First-principles data

Crystal	Symmetry	Method	Calculated smallest direct gap [eV]
ordered Mg0.2Zn0.8S0.2Se0.8	I-4m2	DFT-HSE06	2.685